compound  system  functional  remark  initial-state O 1s binding-energy shift (relative to its element's mean in the defect-free film) [eV]  initial-state O 1s binding-energy shift (relative to the same atom without the defect) [eV]
amorphous InGaZnO4  O atom (bonded to 2 Ga and 1 Zn; 2.63 Å from the defect) at an O vacancy holding one H (charge +1; as H on metal; the missing O was bonded to 1 In, 2 Ga and 1 Zn; nearest metals Ga at 1.8 Å, Zn at 2.1 Å, In at 2.3 Å, Ga at 2.3 Å and Ga at 3.4 Å)  r²SCAN  not checked against measurements; a learned potential made the glass; without the cell's charged background, about 0.2 eV higher per unit of positive charge; with the core hole its sign may differ  -0.07  0.36